Calculations on the reaction C3H9Si* + H2 → C3H10Si + H* at a full inhibitor layer of (diethylamino)trimethylsilane (bound by SiMe3(NEt2) + H* → SiC3H9* + C4H11N; 2.8 per nm²) on amorphous SiO<sub>2</sub> with 4.1 OH/nm² (1.45 nm² cell) with optB88-vdW//r²SCAN+rVV10 (remark: r2SCAN+rVV10 missed its lab check on layers' densities and losses; one patch of a glass that a learned potential made; the slab has a lower form) yield an activation barrier (from the adsorbed state) of 2.49 eV, a transition-state energy (relative to the separated reactants) of 2.44 eV, a reaction energy (from the separated reactants to the adsorbed products) of 0.81 eV, a reaction energy (from the separated reactants to the separated products) of 1.39 eV and a desorption energy of the gaseous product of 0.58 eV.